Simulation summary

formula	symmetry	method	net magnetization [μ_B/atom]
Mg3GeO5	Pmma	r2SCAN	0.00
Ba3Sn4Ge2	Pnma	r2SCAN	0.00
Mn2Si	Fm-3m	r2SCAN	0.00
BaSbO3	Fm-3m	r2SCANh	0.00